First-principles data

compound & system & method & remark & result \\
\hline
amorphous In-Ga-O with In:Ga = 3:1 & O atom (bonded to 2 In and 1 Ga; 3.54 Å from the defect) at interstitial H (charge -1; as a hydroxyl; nearest metals In at 2.7 Å, In at 2.7 Å, In at 2.7 Å, Ga at 2.8 Å and In at 3.2 Å) & r²SCAN & not checked against measurements; a learned potential made the glass; metals trap two of the electrons, and in HSE06 such forms are almost never as stable as charge +1; includes a lasting rearrangement of the glass; without the cell's charged background, about 0.2 eV higher per unit of positive charge; with the core hole its sign may differ & initial-state chemical shift of the O 1s binding energy from its mean in the defect-free film 0.14 eV; O 1s binding energy shift in the initial-state approximation, relative to the same atom without the defect 0.10 eV \\
a-InGaZnO$_{4}$ (cooling rate 3 K/ps) & O atom (neighbours Zn at 1.86 Å (which has 4 O), In at 2.06 Å (6 O), In at 2.09 Å (6 O)), quenched, defect-free, sample ID 1 & r²SCAN & not checked against measurements; a learned potential made the glass & initial-state chemical shift of the O 1s binding energy from its mean in the defect-free film -0.49 eV \\
amorphous 2:1:1 indium-gallium-zinc oxide & O atom (bonded to 1 In and 2 Ga; 2.95 Å from the defect) at an O vacancy holding one H (charge +1; as H on metal; the missing O was bonded to 1 In, 1 Ga and 1 Zn; nearest metals Ga at 1.7 Å, Zn at 2.1 Å, In at 2.1 Å, In at 3.6 Å and In at 3.8 Å) & r²SCAN & not checked against measurements; a learned potential made the glass; without the cell's charged background, about 0.2 eV higher per unit of positive charge; with the core hole its sign may differ & initial-state chemical shift of the O 1s binding energy from its mean in the defect-free film 0.39 eV; O 1s binding energy shift in the initial-state approximation, relative to the same atom without the defect 0.09 eV \\
amorphous In-Ga-Zn oxide (In:Ga:Zn = 1:3:6) & O atom (bonded to 1 Ga and 3 Zn; 2.47 Å from the defect) at an O vacancy holding one H (charge -1; as H on metal; the missing O was bonded to 1 Ga and 3 Zn; nearest metals Zn at 1.4 Å, Zn at 1.4 Å, Zn at 1.6 Å, Zn at 3.4 Å and Zn at 3.4 Å) & r²SCAN & not checked against measurements; a learned potential made the glass; metals trap two of the electrons, and in HSE06 such forms are almost never as stable as charge +1; without the cell's charged background, about 0.2 eV higher per unit of positive charge; with the core hole its sign may differ & initial-state chemical shift of the O 1s binding energy from its mean in the defect-free film -0.21 eV; O 1s binding energy shift in the initial-state approximation, relative to the same atom without the defect -0.35 eV \\
amorphous In-Zn-O with In:Zn = 1:3 & O atom (bonded to 4 Zn; 3.25 Å from the defect) at interstitial H (charge -1; as a hydroxyl; nearest metals Zn at 2.2 Å, Zn at 2.4 Å, Zn at 2.4 Å, Zn at 2.4 Å and Zn at 2.4 Å) & r²SCAN & not checked against measurements; a learned potential made the glass; it may ionize in a larger cell; metals trap two of the electrons, and in HSE06 such forms are almost never as stable as charge +1; without the cell's charged background, about 0.2 eV higher per unit of positive charge; with the core hole its sign may differ & initial-state chemical shift of the O 1s binding energy from its mean in the defect-free film 0.42 eV; O 1s binding energy shift in the initial-state approximation, relative to the same atom without the defect 0.19 eV \\
amorphous 3:1:2 indium-gallium-zinc oxide & O atom (bonded to 2 In and 2 Zn; 3.42 Å from the defect) at an O vacancy holding two H (charge +2; as one H on metal and a hydroxyl; the missing O was bonded to 1 In, 1 Ga and 2 Zn; nearest metals Zn at 1.7 Å, Ga at 2.0 Å, Zn at 2.1 Å, In at 3.0 Å and Ga at 3.4 Å) & r²SCAN & not checked against measurements; a learned potential made the glass; includes a lasting rearrangement of the glass; without the cell's charged background, about 0.2 eV higher per unit of positive charge; with the core hole its sign may differ & initial-state chemical shift of the O 1s binding energy from its mean in the defect-free film 0.08 eV; O 1s binding energy shift in the initial-state approximation, relative to the same atom without the defect 0.17 eV \\
amorphous 1:3:2 indium-gallium-zinc oxide & O atom (bonded to 3 Ga; 2.62 Å from the defect) at an O vacancy holding one H (charge +1; as H on metal; the missing O was bonded to 3 Ga; nearest metals Ga at 1.7 Å, Ga at 2.0 Å, Ga at 2.2 Å, Ga at 3.5 Å and Ga at 3.5 Å) & r²SCAN & not checked against measurements; a learned potential made the glass; without the cell's charged background, about 0.2 eV higher per unit of positive charge; with the core hole its sign may differ & initial-state chemical shift of the O 1s binding energy from its mean in the defect-free film 0.19 eV; O 1s binding energy shift in the initial-state approximation, relative to the same atom without the defect 0.26 eV \\